Calculated properties

compound & space group & functional & formation energy [eV per atom] \\
\hline
orthorhombic Al5CuV6 & Immm & r2SCAN meta-GGA & -0.32 \\
orthorhombic AlTa4C2 & Cmcm & r2SCAN meta-GGA & -0.53 \\
monoclinic PuTlNa2Br8 & P2/m & r²SCAN+U & -1.43 \\
monoclinic SnFe2CsCl8 & C2/m & r²SCAN+U+rVV10 & -1.27 \\